First-principles data

r²SCAN+rVV10 run on silicon boron oxynitride glass (B/(Si+B) = 0.34, N/(N+O) = 0.43) (remark: a learned potential made the glass) finished: density (d) = 2.486 g/cm3, modulus of elasticity = 118 GPa, mean cationic coordination number ⟨CN⟩ = 3.63, average bond length = 1.611 angstrom, E_form = -1.94 eV atom⁻¹
r²SCAN+rVV10 run on silicon aluminum oxynitride glass (Al/(Si+Al) = 0.3, N/(N+O) = 0.3) (remark: a learned potential made the glass) finished: density (d) = 2.748 g/cm3, modulus of elasticity = 136 GPa, mean cationic coordination number ⟨CN⟩ = 4.08, average bond length = 1.713 angstrom, E_form = -2.37 eV atom⁻¹
r²SCAN+rVV10 run on Ge-Te glass (50 at.% Te, balance Ge) (remark: a learned potential made the glass) finished: density (d) = 5.531 g/cm3, modulus of elasticity = 29.5 GPa, mean coordination number ⟨r⟩ = 3.02, average bond length = 2.698 angstrom, E_form = 0.0656 eV atom⁻¹
r²SCAN+rVV10 run on Zn0.71W0.2In0.09O1.45 glass (remark: a learned potential made the glass) finished: density (d) = 6.118 g/cm3, modulus of elasticity = 70.8 GPa, mean cationic coordination number ⟨CN⟩ = 4.56, average bond length = 1.971 angstrom, E_form = -1.79 eV atom⁻¹
r²SCAN+rVV10 run on silicon boron oxynitride glass (B/(Si+B) = 0.15, N/(N+O) = 0.35) (remark: a learned potential made the glass) finished: density (d) = 2.539 g/cm3, modulus of elasticity = 123 GPa, mean cationic coordination number ⟨CN⟩ = 3.85, average bond length = 1.642 angstrom, E_form = -2.16 eV atom⁻¹
r2SCAN meta-GGA run on glassy Fe0.83P0.17 (remark: a learned potential made the glass) finished: density (d) = 7.198 g/cm3, mean coordination number ⟨r⟩ = 12.4, average bond length = 2.574 angstrom, E_form = -0.0738 eV atom⁻¹
r2SCAN meta-GGA run on glassy Zr0.5Ti0.31Al0.19 (remark: a learned potential made the glass) finished: density (d) = 5.430 g/cm3, mean coordination number ⟨r⟩ = 12.2, average bond length = 3.045 angstrom, E_form = -0.0645 eV atom⁻¹
r²SCAN+rVV10 run on Si0.54La0.2Ti0.2Sr0.06O1.84 glass (remark: a learned potential made the glass) finished: density (d) = 3.733 g/cm3, modulus of elasticity = 81.4 GPa, mean cationic coordination number ⟨CN⟩ = 5.16, average bond length = 2.037 angstrom, E_form = -3.24 eV atom⁻¹
a learned potential run on S-As glass (20 at.% As, balance S) finished: mass per unit volume = 2.457 g/cm3, number density of atoms = 36.42 atoms/nm³, average coordination = 2.197
r²SCAN+rVV10 run on zirconium hafnium lanthanum oxynitride glass (Hf/(Zr+Hf+La) = 0.3, La/(Zr+Hf+La) = 0.2, N/(N+O) = 0.15) (remark: a learned potential made the glass) finished: density (d) = 6.874 g/cm3, modulus of elasticity = 131 GPa, mean cationic coordination number ⟨CN⟩ = 6.35, average bond length = 2.214 angstrom, E_form = -3.40 eV atom⁻¹
r2SCAN meta-GGA run on amorphous Zr80Al20 (remark: a learned potential made the glass) finished: density (d) = 5.949 g/cm3, mean coordination number ⟨r⟩ = 12.1, average bond length = 3.138 angstrom, E_form = -0.0908 eV atom⁻¹
r²SCAN+rVV10 run on Se0.66Ge0.34 glass (remark: a learned potential made the glass) finished: density (d) = 4.195 g/cm3, modulus of elasticity = 16.2 GPa, mean coordination number ⟨r⟩ = 2.67, E_form = -0.193 eV atom⁻¹
r2SCAN meta-GGA run on amorphous Zr53Hf34P13 (remark: a learned potential made the glass) finished: density (d) = 8.747 g/cm3, mean coordination number ⟨r⟩ = 12.0, average bond length = 3.124 angstrom, E_form = -0.288 eV atom⁻¹
r²SCAN+rVV10 run on hafnium lutetium oxynitride glass (Lu/(Hf+Lu) = 0.38, N/(N+O) = 0.5) (remark: a learned potential made the glass) finished: density (d) = 9.889 g/cm3, modulus of elasticity = 151 GPa, mean cationic coordination number ⟨CN⟩ = 5.67, average bond length = 2.184 angstrom, E_form = -2.71 eV atom⁻¹
a learned potential run on amorphous Ge40Si15S45 finished: mass per unit volume = 2.949 g/cm3, number density of atoms = 37.24 atoms/nm³, average coordination = 3.056
r²SCAN+rVV10 run on Al0.54Hf0.36La0.1O1.68 glass (remark: a learned potential made the glass) finished: density (d) = 6.176 g/cm3, modulus of elasticity = 144 GPa, mean cationic coordination number ⟨CN⟩ = 5.46, average bond length = 2.025 angstrom, E_form = -3.48 eV atom⁻¹
r²SCAN+rVV10 run on Ge0.5S0.3Si0.11Sn0.09 glass (remark: a learned potential made the glass) finished: density (d) = 4.225 g/cm3, modulus of elasticity = 59.7 GPa, mean coordination number ⟨r⟩ = 3.41, average bond length = 2.436 angstrom, E_form = -0.108 eV atom⁻¹
r²SCAN+rVV10 run on La0.5Zr0.36Sc0.14O1.68 glass (remark: a learned potential made the glass) finished: density (d) = 5.768 g/cm3, modulus of elasticity = 106 GPa, mean cationic coordination number ⟨CN⟩ = 6.52, average bond length = 2.314 angstrom, E_form = -3.73 eV atom⁻¹
r²SCAN+rVV10 run on Te0.88Se0.07Ge0.05 glass (remark: a learned potential made the glass) finished: density (d) = 5.634 g/cm3, modulus of elasticity = 19.4 GPa, mean coordination number ⟨r⟩ = 2.35, average bond length = 2.796 angstrom, E_form = 0.0995 eV atom⁻¹
r²SCAN+rVV10 run on Ti0.75Ba0.25O1.75 glass (remark: a learned potential made the glass) finished: density (d) = 4.395 g/cm3, modulus of elasticity = 88.4 GPa, mean cationic coordination number ⟨CN⟩ = 6.24, average bond length = 2.242 angstrom, E_form = -3.37 eV atom⁻¹
r²SCAN+rVV10 run on silicon boron aluminum oxynitride glass (B/(Si+B+Al) = 0.36, Al/(Si+B+Al) = 0.24, N/(N+O) = 0.5) (remark: a learned potential made the glass) finished: density (d) = 2.581 g/cm3, modulus of elasticity = 140 GPa, mean cationic coordination number ⟨CN⟩ = 3.68, average bond length = 1.651 angstrom, E_form = -1.89 eV atom⁻¹
r²SCAN+rVV10 run on Si0.51B0.42K0.07O1.69 glass (remark: a learned potential made the glass) finished: density (d) = 2.144 g/cm3, modulus of elasticity = 43.3 GPa, mean cationic coordination number ⟨CN⟩ = 3.90, average bond length = 1.715 angstrom, E_form = -2.77 eV atom⁻¹
r²SCAN+rVV10 run on Si0.41Ca0.25B0.19Al0.15O1.58 glass (remark: a learned potential made the glass) finished: density (d) = 2.570 g/cm3, modulus of elasticity = 59.5 GPa, mean cationic coordination number ⟨CN⟩ = 4.42, average bond length = 1.894 angstrom, E_form = -3.04 eV atom⁻¹
r²SCAN+rVV10 run on amorphous As5S70Se25 (remark: a learned potential made the glass) finished: density (d) = 2.714 g/cm3, modulus of elasticity = 9.96 GPa, mean coordination number ⟨r⟩ = 2.05, average bond length = 2.164 angstrom, E_form = 0.0817 eV atom⁻¹